Simulation summary

According to ωB97M-V//ωB97X-D3(BJ), Pt(CH3)2(CO)2 + AlH3 → PtH(CH3)(CO)2 + AlH2(CH3) (gas-phase ligand exchange) (remark: not checked against measurements) has an enthalpy change from reactants to products at 298 K of -47.9 kJ mol⁻¹, a reaction Gibbs free energy (T = 100 °C, p = 1 bar) of -59.0 kJ mol⁻¹, a reaction Gibbs free energy (T = 200 °C, p = 1 bar) of -62.0 kJ mol⁻¹, a reaction Gibbs free energy (T = 300 °C, p = 1 bar) of -64.9 kJ mol⁻¹ and a reaction Gibbs free energy (T = 400 °C, p = 1 bar) of -67.9 kJ mol⁻¹.
According to DD-PBE0 on HSE06 geometries, Ir_i in wurtzite GaN [P63mc, No. 186] (charge 0, spin 1/2, about Cs symmetry, nucleus: Ga with 4 N at 1.95 to 1.99 Å and 1 Ir at 2.58 Å, 2.58 Å from the atom with the most spin, mean of 2 alike) (remark: the isotropic part lacks core polarization) has an isotropic hyperfine parameter a(⁶⁹Ga) of -11.8 MHz and a dipolar hyperfine coupling T(⁶⁹Ga) (A∥ = A_iso + 2T) of 0.62 MHz.